Computed values

At the PBE0@PBE level, sinoite (disilicon dinitride oxide) shows a theoretical band gap Eg of 7.26 eV.